DFT results

At the SOGGA11 level, Ti$_{4}$CoAl$_{3}$ (No. 8) shows a density of states within about 0.2 eV of the Fermi level of 0.971 states/eV per atom.
At the MS2 level, YHfGe (I4/mmm) shows a density of states within about 0.2 eV of the Fermi level of 1.304 states/eV per atom.
At the r2SCAN level, UFe4C4 (I4/m) shows a density of states within about 0.2 eV of the Fermi level of 0.715 states/eV per atom, a spin polarisation near the Fermi level of 1.02 % and a largest spin moment on one atom of 1.276 μB.
At the r2SCAN level, TiMn$_{2}$P$_{2}$ (No. 139) shows a density of states within about 0.2 eV of the Fermi level of 0.749 states/eV per atom.
At the PBEsol level, TiSi (P4/mmm) shows a density of states within about 0.2 eV of the Fermi level of 0.545 states/eV per atom.
According to LDA, A15 Nb3Pt (Pm-3n) has a density of states within about 0.2 eV of the Fermi level of 1.229 states/eV per atom.
According to SOGGA11, MgZrZn (P4/nmm) (+4.5% shear strain between [100] and [001]) has a density of states within about 0.2 eV of the Fermi level of 0.608 states/eV per atom, an energy relative to the unstrained cell of 6.415 meV/atom and a shear stress of 2.160 GPa.
At the r2SCAN+rVV10 level, Ga$_{4}$BN$_{4}$As (No. 160) shows a density of states within about 0.2 eV of the Fermi level of 0.106 states/eV per atom.